DFT results

At the r²SCAN+rVV10 level, KTlBeBr₄ [P2₁/m, monoclinic] shows a ΔH_f of -1.37 eV atom⁻¹. At the r²SCAN+rVV10 level, Ba2RhCu2 [R-3m] shows an energy width ΔE of the hyperbolic window of 0.00 eV and a mean ε2 over 800–2500 nm (interband only, no Drude term) of 28. At the DFT (r2SCAN) level, NbRh₃Al₂ [P4/mmm, tetragonal] shows a compression modulus of 225 GPa. According to r²SCAN+U, CaBiFeO₅ [P2₁/c, monoclinic] has a total magnetic moment per atom of 0.00 μ_B/atom. According to DFT (r2SCAN), La₂Pd₃AuAs₄ [P4̄m2, tetragonal] has an average partial charge on lanthanum by Bader partitioning of 1.66 e, an average partial charge on palladium by Bader partitioning of -0.43 e, an average partial charge on gold by Bader partitioning of -0.51 e and an average partial charge on arsenic by Bader partitioning of -0.38 e. According to DFT (r2SCAN), TiIn₂ [P4/mmm, tetragonal] has an interband imaginary permittivity ε″ at 3 eV of 17 and an interband imaginary permittivity ε″ at 5 eV of 6.6. At the r²SCAN+U+rVV10 level, TlCoVCl₆ [C2, monoclinic] shows a hole effective mass at 2° from [101̄] of 5.2 m0, a b-axis hole effective mass of 12 m0 and a hole effective mass at 8° from [101] of 20 m0. According to hybrid DFT (HSE06), C₁₇H₁₄ClN₃O₄ [C2/c, monoclinic] has a theoretical VBM–CBM gap of 3.75 eV. According to DFT (r2SCAN), Pt₆GaSn [P4/mmm, tetragonal] has a V_zz at the Ga nucleus of -0.71 ×10²¹ V/m², an EFG asymmetry parameter η at the Ga site of 0.00, a magnitude of e²qQ/h at the Ga site of 2.94 MHz, a highest pure quadrupole resonance frequency of gallium of 1.47 MHz, a V_zz at the Sn nucleus of 2.04 ×10²¹ V/m² and an EFG asymmetry parameter η at the Sn site of 0.00. According to DFT (r2SCAN), SrRh2Ga3 [Cmcm] has an atomic volume of 18.6 Å3/atom. According to hybrid DFT (HSE06), Sb2P5O16 [Pc] has a theoretical smallest direct band-gap energy E_g,dir of 2.17 eV and a theoretical band gap including spin-orbit coupling of 1.41 eV. At the r²SCAN+rVV10 level, MnSeAt [Pmmn, orthorhombic] shows a Mn atomic magnetic moment μ(Mn) of 3.99 μ_B, a Se atomic magnetic moment μ(Se) of -0.12 μ_B and an At atomic magnetic moment μ(At) of -0.07 μ_B. At the DFT (r2SCAN) level, V₃Zn₂C [P4₁32, cubic] shows a stiffness matrix element C11 of 342 GPa, a stiffness matrix element C12 of 127 GPa and a stiffness matrix element C44 of 138 GPa. According to r²SCAN+U, Cs3Pu4Br12 [Im-3] has a closest Pu–Br contact distance of 2.98 Å and a closest Cs–Br contact distance of 3.73 Å. At the DFT (r2SCAN) level, FeCoRh₄Ga₂ [P4/mmm, tetragonal] shows a plasma energy of 4.19 eV, an RMS Fermi velocity of 7.62 ×10⁵ m/s, a λ × ρ_0 of 26.5 ×10⁻¹⁶ Ω m², a minimum plasma frequency of 4.18 eV, a maximum plasma energy ħω_p of 4.20 eV and a best-axis ρλ of 26.4 ×10⁻¹⁶ Ω m². At the DFT (r2SCAN) level, Dy4NiGa12 [Im-3m] shows a closest Ni–Ga contact distance of 2.45 Å, a d_NN(Ga–Ga) of 2.79 Å and a closest Dy–Ga contact distance of 3.00 Å.